| formula | space group | system | method | remark | cell volume per atom [Å³ per atom] |
|---|---|---|---|---|---|
| LiAgB2S4 | I-4 | - | GGA-PBEsol | - | 15.1 |
| double perovskite Sr2AlTaO6 | Fm-3m, #225 | uniaxial [001] strain of +1.2% | ωB97X | - | 12.0 |
| RuRhAu2 | I-4m2 | - | DFT-LDA | - | 15.0 |
| ordered Ge0.5Si5.5C | R3m, #160 | - | r²SCAN+rVV10 | - | 17.4 |
| Mg3BeSe4 | P-43m | - | PET-OMAD-S (machine-learned potential) | - | 23.5 |
| TaNi intermetallic | P4/nmm, #129 | +1.5% (001) biaxial strain | r²SCAN+SOC | - | 14.5 |
| B2 CoAl | Pm-3m, #221 | +3% (111) biaxial strain | MS-PBEl | - | 11.9 |
| Co3CuAl2 intermetallic | P4mm, #99 | - | HSE | doubtful: the cell isn't fully relaxed | 12.6 |